DFT results

Within DFT (r2SCAN), NaNb10O18 (P2_1/c) is found to have a DOS effective mass md* of the conduction band of 0.75 m0, an effective density of states for electrons at room temperature of 1.6e+19 cm⁻³, a gap to the next-higher conduction band in the same spin channel of 0.18 eV, an opposite-spin CB edge relative to the overall CB minimum of 0.05 eV, an effective hole mass of 12 m0 and a hole DOS mass mdh of 4.9 m0.

MoTe2O7 (P2_1/c) was studied in DFT (r2SCAN), where its DOS effective mass md* of the conduction band equals 5.9 m0, its effective density of states for electrons at room temperature equals 3.6e+20 cm⁻³, its CB1–CB2 separation equals 0.01 eV, its effective hole mass equals 5.7 m0, its hole DOS mass mdh equals 6.8 m0 and its effective DOS Nv (T = 300 K) equals 4.4e+20 cm⁻³.

Within DFT (r2SCAN), BaGaF5 (P212121) is found to have a DOS effective mass md* of the conduction band of 0.58 m0, an effective density of states for electrons at room temperature of 1.1e+19 cm⁻³, a CB1–CB2 separation of 0.44 eV, an effective hole mass of 18 m0, a hole DOS mass mdh of 21 m0 and an effective DOS Nv (T = 300 K) of 2.3e+21 cm⁻³.

Within DFT (r2SCAN), Na2NbO3F (P4/nmm) is found to have a DOS effective mass md* of the conduction band of 1.7 m0, an effective density of states for electrons at room temperature of 5.4e+19 cm⁻³, a CB1–CB2 separation of 0.00 eV, an effective hole mass of 1.6 m0, a hole DOS mass mdh of 3.9 m0 and an effective DOS Nv (T = 300 K) of 1.9e+20 cm⁻³.

Within r²SCAN+rVV10, AgBi5S8 (F-43m) is found to have a DOS effective mass md* of the conduction band of 1.5 m0, an effective density of states for electrons at room temperature of 4.7e+19 cm⁻³, a CB1–CB2 separation of 0.33 eV, an effective hole mass of 3.1 m0, a hole DOS mass mdh of 10 m0 and an effective DOS Nv (T = 300 K) of 8.3e+20 cm⁻³.

CsCmS2 (R-3m) was studied in r²SCAN+rVV10, where its DOS effective mass md* of the conduction band equals 0.91 m0, its effective density of states for electrons at room temperature equals 2.2e+19 cm⁻³, its gap to the next-higher conduction band in the same spin channel equals 0.34 eV, its effective hole mass equals 1.1 m0, its hole DOS mass mdh equals 2.1 m0 and its effective DOS Nv (T = 300 K) equals 7.4e+19 cm⁻³.

Within DFT (r2SCAN), Ba3Cr2S6 (R-3c) is found to have a DOS effective mass md* of the conduction band of 4.9 m0, an effective density of states for electrons at room temperature of 2.7e+20 cm⁻³, a gap to the next-higher conduction band in the same spin channel of 0.00 eV, an opposite-spin CB edge relative to the overall CB minimum of 0.46 eV, an effective hole mass of 2.0 m0 and a hole DOS mass mdh of 2.0 m0.

Within r²SCAN+rVV10, RbHgSe (Pmm2) is found to have a DOS effective mass md* of the conduction band of 0.69 m0, an effective density of states for electrons at room temperature of 1.4e+19 cm⁻³, a CB1–CB2 separation of 0.65 eV, an effective hole mass of 1.8 m0, a hole DOS mass mdh of 2.4 m0 and an effective DOS Nv (T = 300 K) of 9.5e+19 cm⁻³.

magnesium selenide (MgSe) (Pm-3n) was studied in r²SCAN+rVV10, where its DOS effective mass md* of the conduction band equals 0.29 m0, its effective density of states for electrons at room temperature equals 4e+18 cm⁻³, its CB1–CB2 separation equals 1.39 eV, its effective hole mass equals 0.64 m0, its hole DOS mass mdh equals 8.1 m0 and its effective DOS Nv (T = 300 K) equals 5.8e+20 cm⁻³.

Within r²SCAN+rVV10, C20H14ClN (P-1) is found to have a DOS effective mass md* of the conduction band of 9.8 m0, an effective density of states for electrons at room temperature of 7.7e+20 cm⁻³, a CB1–CB2 separation of 0.00 eV, an effective hole mass of 12 m0, a hole DOS mass mdh of 8.9 m0 and an effective DOS Nv (T = 300 K) of 6.7e+20 cm⁻³.

NaV2O4 (Pmmn) was studied in r²SCAN+U, where its DOS effective mass md* of the conduction band equals 2.3 m0, its effective density of states for electrons at room temperature equals 8.8e+19 cm⁻³, its gap to the next-higher conduction band in the same spin channel equals 0.00 eV, its opposite-spin CB edge relative to the overall CB minimum equals 0.81 eV, its effective hole mass equals 1.7 m0 and its hole DOS mass mdh equals 1.4 m0.

YNbRh2Sb2 (Pmn2_1) was studied in DFT (r2SCAN), where its DOS effective mass md* of the conduction band equals 1.4 m0, its effective density of states for electrons at room temperature equals 4.4e+19 cm⁻³, its CB1–CB2 separation equals 0.00 eV, its effective hole mass equals 0.78 m0, its hole DOS mass mdh equals 1.4 m0 and its effective DOS Nv (T = 300 K) equals 4.4e+19 cm⁻³.

Within r²SCAN+U, FeZrF6 (Immm) is found to have a DOS effective mass md* of the conduction band of 9.6 m0, an effective density of states for electrons at room temperature of 7.4e+20 cm⁻³, a gap to the next-higher conduction band in the same spin channel of 0.02 eV, an effective hole mass of 28 m0, a hole DOS mass mdh of 16 m0 and an effective DOS Nv (T = 300 K) of 1.7e+21 cm⁻³.

Within r²SCAN+rVV10, Sr3As2 (I-42d) is found to have a DOS effective mass md* of the conduction band of 0.18 m0, an effective density of states for electrons at room temperature of 2e+18 cm⁻³, a CB1–CB2 separation of 0.65 eV, an effective hole mass of 0.88 m0, a hole DOS mass mdh of 1.3 m0 and an effective DOS Nv (T = 300 K) of 3.9e+19 cm⁻³.

C12H12Br2CdN2 (C2/c) was studied in r²SCAN+rVV10, where its DOS effective mass md* of the conduction band equals 6.1 m0, its effective density of states for electrons at room temperature equals 3.8e+20 cm⁻³, its CB1–CB2 separation equals 0.39 eV, its effective hole mass equals 5.4 m0, its hole DOS mass mdh equals 6.1 m0 and its effective DOS Nv (T = 300 K) equals 3.8e+20 cm⁻³.

Within DFT (r2SCAN), FeSn3Se (Pm-3m) is found to have a DOS effective mass md* of the conduction band of 0.92 m0, an effective density of states for electrons at room temperature of 2.2e+19 cm⁻³, a CB1–CB2 separation of 0.42 eV, an effective hole mass of 0.69 m0, a hole DOS mass mdh of 1.4 m0 and an effective DOS Nv (T = 300 K) of 4.1e+19 cm⁻³.

Within DFT (r2SCAN), RbNbO(P2O7) (P2_1/c) is found to have a DOS effective mass md* of the conduction band of 9.6 m0, an effective density of states for electrons at room temperature of 7.5e+20 cm⁻³, a CB1–CB2 separation of 0.00 eV, an effective hole mass of 15 m0, a hole DOS mass mdh of 11 m0 and an effective DOS Nv (T = 300 K) of 9.5e+20 cm⁻³.

CdTe (P42/mnm) was studied in r²SCAN+rVV10, where its DOS effective mass md* of the conduction band equals 0.11 m0, its effective density of states for electrons at room temperature equals 9.1e+17 cm⁻³, its CB1–CB2 separation equals 1.02 eV, its effective hole mass equals 0.96 m0, its hole DOS mass mdh equals 1.6 m0 and its effective DOS Nv (T = 300 K) equals 5.2e+19 cm⁻³. Experiment gives CdTe (zincblende, F-43m) a hole mass of 0.66 m_e (77 K).

Within DFT (r2SCAN), CsLi3Cl4 (Cmcm) is found to have a DOS effective mass md* of the conduction band of 0.51 m0, an effective density of states for electrons at room temperature of 9.2e+18 cm⁻³, a CB1–CB2 separation of 0.11 eV, an effective hole mass of 1.8 m0, a hole DOS mass mdh of 2.4 m0 and an effective DOS Nv (T = 300 K) of 9.3e+19 cm⁻³.

RbK2TlI4 (P2/m) was studied in r²SCAN+rVV10, where its DOS effective mass md* of the conduction band equals 0.76 m0, its effective density of states for electrons at room temperature equals 1.7e+19 cm⁻³, its CB1–CB2 separation equals 0.60 eV, its effective hole mass equals 3.1 m0, its hole DOS mass mdh equals 5.3 m0 and its effective DOS Nv (T = 300 K) equals 3e+20 cm⁻³.

La2SnF8 (C2/m) was studied in DFT (r2SCAN), where its DOS effective mass md* of the conduction band equals 3.2 m0, its effective density of states for electrons at room temperature equals 1.4e+20 cm⁻³, its CB1–CB2 separation equals 0.12 eV, its effective hole mass equals 4.7 m0, its hole DOS mass mdh equals 9.9 m0 and its effective DOS Nv (T = 300 K) equals 7.8e+20 cm⁻³.

Within r²SCAN+U, CmV(PO4)2 (C2) is found to have a DOS effective mass md* of the conduction band of 26 m0, an effective density of states for electrons at room temperature of 3.3e+21 cm⁻³, a gap to the next-higher conduction band in the same spin channel of 1.24 eV, an effective hole mass of 35 m0, a hole DOS mass mdh of 13 m0 and an effective DOS Nv (T = 300 K) of 1.2e+21 cm⁻³.

Within DFT (r2SCAN), NaOCN (R3m) is found to have a DOS effective mass md* of the conduction band of 0.66 m0, an effective density of states for electrons at room temperature of 1.3e+19 cm⁻³, a CB1–CB2 separation of 3.59 eV, an effective hole mass of 3.9 m0, a hole DOS mass mdh of 6.4 m0 and an effective DOS Nv (T = 300 K) of 4e+20 cm⁻³.

RbVOBr4 (C2) was studied in r²SCAN+rVV10, where its DOS effective mass md* of the conduction band equals 6.7 m0, its effective density of states for electrons at room temperature equals 4.3e+20 cm⁻³, its CB1–CB2 separation equals 1.28 eV, its effective hole mass equals 3.6 m0, its hole DOS mass mdh equals 8.4 m0 and its effective DOS Nv (T = 300 K) equals 6.1e+20 cm⁻³.

Within r²SCAN+rVV10, C15H12Cl2N2 (P-1) is found to have a DOS effective mass md* of the conduction band of 3.6 m0, an effective density of states for electrons at room temperature of 1.7e+20 cm⁻³, a CB1–CB2 separation of 0.21 eV, an effective hole mass of 7.0 m0, a hole DOS mass mdh of 6.3 m0 and an effective DOS Nv (T = 300 K) of 3.9e+20 cm⁻³.

Tl2MnCrBr6 (I4/m) was studied in r²SCAN+U+rVV10, where its DOS effective mass md* of the conduction band equals 2.5 m0, its effective density of states for electrons at room temperature equals 1e+20 cm⁻³, its gap to the next-higher conduction band in the same spin channel equals 1.37 eV, its effective hole mass equals 2.2 m0, its hole DOS mass mdh equals 3.0 m0 and its effective DOS Nv (T = 300 K) equals 1.3e+20 cm⁻³.

K3OsO4(OH)2 (P2_1/m) was studied in DFT (r2SCAN), where its DOS effective mass md* of the conduction band equals 12 m0, its effective density of states for electrons at room temperature equals 9.9e+20 cm⁻³, its gap to the next-higher conduction band in the same spin channel equals 0.00 eV, its opposite-spin CB edge relative to the overall CB minimum equals 0.16 eV, its effective hole mass equals 13 m0 and its hole DOS mass mdh equals 7.4 m0.

copper uranate (CuUO4) (P2_1/c) was studied in DFT (r2SCAN), where its DOS effective mass md* of the conduction band equals 4.9 m0, its effective density of states for electrons at room temperature equals 2.7e+20 cm⁻³, its gap to the next-higher conduction band in the same spin channel equals 0.07 eV, its effective hole mass equals 4.1 m0, its hole DOS mass mdh equals 4.9 m0 and its effective DOS Nv (T = 300 K) equals 2.7e+20 cm⁻³.

SrTe2O6 (P312) was studied in DFT (r2SCAN), where its DOS effective mass md* of the conduction band equals 1.5 m0, its effective density of states for electrons at room temperature equals 4.8e+19 cm⁻³, its CB1–CB2 separation equals 0.64 eV, its effective hole mass equals 3.9 m0, its hole DOS mass mdh equals 5.2 m0 and its effective DOS Nv (T = 300 K) equals 3e+20 cm⁻³.

Within DFT (r2SCAN), YMnAlS4 (Imma) is found to have a DOS effective mass md* of the conduction band of 0.44 m0, an effective density of states for electrons at room temperature of 7.3e+18 cm⁻³, a gap to the next-higher conduction band in the same spin channel of 0.64 eV, an effective hole mass of 0.90 m0, a hole DOS mass mdh of 1.8 m0 and an effective DOS Nv (T = 300 K) of 6e+19 cm⁻³.

C44H30N4 (P-1) was studied in r²SCAN+rVV10, where its DOS effective mass md* of the conduction band equals 4.7 m0, its effective density of states for electrons at room temperature equals 2.6e+20 cm⁻³, its CB1–CB2 separation equals 0.00 eV, its effective hole mass equals 7.4 m0, its hole DOS mass mdh equals 6.9 m0 and its effective DOS Nv (T = 300 K) equals 4.5e+20 cm⁻³.

Within DFT (r2SCAN), La3CuO6 (P2/m) is found to have a DOS effective mass md* of the conduction band of 4.3 m0, an effective density of states for electrons at room temperature of 2.3e+20 cm⁻³, a CB1–CB2 separation of 3.35 eV, an effective hole mass of 2.5 m0, a hole DOS mass mdh of 2.9 m0 and an effective DOS Nv (T = 300 K) of 1.2e+20 cm⁻³.